Calculated properties

| crystal | symmetry | system | theory | VBM depth below vacuum [eV] |
|---|---|---|---|---|
| CuGaOS | P21/c | (110) surface, 8.9 Å film | hybrid DFT (HSE06) | 6.03 |